DFT results

Co2Si in Pnma, Ni substituting for Si, 1 in 8 by LDA => density of states within about 0.4 eV of the Fermi energy 1.163 states/eV per atom, spin polarization ratio near the Fermi energy -19.43 %, net spin magnetisation per cell 8.226 μB, largest single-site spin moment (m_max) 0.830 μB
WNb2HfN2 in P4mm by PBEsol => density of states within about 0.4 eV of the Fermi energy 0.676 states/eV per atom
Pd10CaBa in Pmmm, neutral V_Pd defect (site 3 of 5), 24-atom cell by v2-sregTM => density of states within about 0.4 eV of the Fermi energy 0.877 states/eV per atom
BiRhS2 in R-3m by LDA => density of states within about 0.4 eV of the Fermi energy 0.286 states/eV per atom
YRh4Ga6 in P-6m2, Cu substituting for Rh (9-fold site), 1 in 12 by PBEsol => density of states within about 0.4 eV of the Fermi energy 0.400 states/eV per atom
MoW2Ta3 in Pm, neutral V_W defect (8-fold site), 36-atom cell by PBEsol => density of states within about 0.4 eV of the Fermi energy 0.803 states/eV per atom
SmAgPb in Cmc21 by PBEsol => density of states within about 0.4 eV of the Fermi energy 2.871 states/eV per atom, spin polarization ratio near the Fermi energy 81.23 %, largest single-site spin moment (m_max) 5.439 μB
D019 Ir3W in P63/mmc, Fe_Ir defect, 1 in 18 by HSE06 => density of states within about 0.4 eV of the Fermi energy 0.391 states/eV per atom, spin polarization ratio near the Fermi energy 0.87 %, net spin magnetisation per cell 1.649 μB, largest single-site spin moment (m_max) 2.960 μB